Simulation summary

## LaBiZnO4 in No. 19
r2SCAN+rVV10 results
calculated electronic band gap: 3.33 eV

## Rh3B7O13Br in F-43c
r2SCAN meta-GGA results
mass density: 5.02 g/cc
formation energy with respect to competing phases: 58 meV/atom
cohesive energy of the solid: 6.08 eV/atom

## Fe2GeO5 in No. 55, (010)-oriented surface
r2SCAN meta-GGA results
VBM depth below vacuum: 6.91 eV

## NiTi2V2N3 in No. 194
r2SCAN meta-GGA results
V/N: 10.2 A^3/atom